According to hybrid DFT (HSE06), the B_Mg–B_Mg center in Mg1 O1 (-1 charge state, S = 1/2, near-C2v symmetry) has an integrated spin density summed over all B sites of 0.64 electrons, an integrated spin density summed over all Mg sites of 0.04 electrons and an integrated spin density summed over all O sites of 0.32 electrons. According to hybrid DFT (HSE06), C on N's site next to a vacancy of B in BN (space group F-43m) (charge 0, spin 1, about C3v symmetry) has an integrated spin density summed over all B sites of -0.03 electrons, an integrated spin density summed over all C sites of -0.08 electrons and an integrated spin density summed over all N sites of 2.12 electrons. According to r2SCAN on HSE06 geometries, the B_C–S_C center in cubic diamond (C) (0 charge state, S = 1/2, symmetry close to Cs) has an integrated spin density summed over all B sites of 0.00 electrons, an integrated spin density summed over all C sites of 0.66 electrons and an integrated spin density summed over all S sites of 0.33 electrons.